Calculated properties

| Crystal | Space group | Theory | Result |
|---|---|---|---|
| ZrRuAl2 | P4/mmm | r2SCAN | Fermi-level DOS projected onto Zr 4d orbitals (per eV per Zr atom) 1.43; Fermi-level DOS projected onto Ru 4d orbitals (per eV per Ru atom) 0.71; Fermi-level DOS projected onto Al 3p orbitals (per eV per Al atom) 0.21 |
| Na4ScSbO6 | C2 | r2SCAN | K/G 1.51; longitudinal sound velocity 6.46 km/s; transverse speed of sound 3.83 km/s; average sound speed v_avg 4.24 km/s; T_Debye 554 K; κ_min 1.5 W/(m K) |
| Ti3In | Pm-3n | r2SCAN | ΔE_f -0.18 eV atom⁻¹ |
| Zr3Se | Pnma | r2SCAN | ΔE_f -0.79 eV atom⁻¹ |
| Mn4SnTe8 | R-3m | r2SCAN+rVV10 | normalized first moment of the occupied Te 5s projected density of states about E_F -11.29 eV; Te 5p PDOS per atom integrated over occupied states 4.5; normalized first moment of the occupied Te 5p projected density of states about E_F -2.79 eV |
| In2Se5 | C2/m | GW (G0W0 from r2SCAN) | calculated minimum direct energy gap 1.94 eV; Z_VBM 0.74; quasi-particle pole strength at the conduction band bottom 0.77; calculated E_g^SOC 1.64 eV; calculated E_g^dir (with SOC) 1.92 eV |
| C6H20I4N2O2Pb | P2_1/c | r2SCAN+rVV10 | electron effective mass parallel to the layers 0.23 m_e; electron DOS mass m_de 1.5 m_e; effective conduction band density of states (300 K) 4.7e+19 per cm³; splitting between the lowest and second-lowest conduction bands 0.00 eV; hole eff. mass 0.53 m_e; in-plane hole effective mass 0.46 m_e |
| Ni6Cu5Ga | Immm | r2SCAN | max. atomic-sphere spin moment m_s 0.15 Bohr magnetons |